Computed values

## gaseous ZnH(OiPr)⁻, doublet, anion of: hydrido(isopropoxo)zinc
ωB97X-D3(BJ) results
remark: the ion is at best metastable
Zn(center)–H(ligand) distance: 1.627 Å
Zn–O separation: 1.904 Å
∠H–Zn–O: 122 °

## Ti_Al substitution at the Σ3 (112)[11̄0] STGB in CsCl-type NiAl, 4.98 at/nm² of solute
r2SCAN + Landauer transport results
remark: this method missed its lab check on pure metals' clean boundaries; may not be converged
additional specific resistance due to the solute: 0.487 fΩ m²
Sharvin-corrected specific resistance: 0.778 fΩ m²
mean electron reflectance: 44.9 %
ballistic Landauer conductance per unit area: 0.5775 ×10¹⁵ S/m²

## amorphous InZnO_x (In/Zn = 5/1), O atom (bonded to 4 In; 2.59 Å from the defect) at interstitial H (charge -1; as H on metal; nearest metals In at 1.8 Å, In at 2.6 Å, In at 2.7 Å, In at 3.0 Å and In at 3.1 Å)
HSE06 on r2SCAN geometries results
remark: such values missed their lab check; a learned potential made the glass; usually not the lowest form at this charge
¹⁷O NMR quadrupolar coupling parameter C_Q: -2.60 MHz

## orthorhombic SnNi₃ in Pmmn, No. 59, top surface (010), transport along [100], monocrystalline, completely diffuse boundary scattering, cell chosen with a < b
r2SCAN + a Boltzmann size-effect model results
remark: not checked against measurements; its bulk resistivity comes from a calculation that missed its lab check
resistivity of a 5 nm wide square wire at 295 K: 23.1 μΩ cm
resistivity of a 10 nm wide square wire at 295 K: 14.9 μΩ cm
resistivity of a 20 nm wide square wire at 295 K: 10.7 μΩ cm